At the r²SCAN level, MoIr3 [P63/mmc] shows a density of states N(E) averaged over approximately EF ± 0.4 eV of 0.597 states/eV per atom.

At the PET-OMAD-S (machine-learned potential) level, the (100) surface of W5Mo4 [C2/m] (9.4 Å film) shows a γ_surf of 4.04 J m-2.